Calculated properties

DFT-PBE predicts that cubic perovskite BaRuO3 [Pm-3m] (remark: doubtful) has an E_f of -1.74 eV per atom. DFT-PBEsol gives ordered Mg0.375Cd0.25Zn0.375Te [Cmm2] an E_f of -0.54 eV per atom.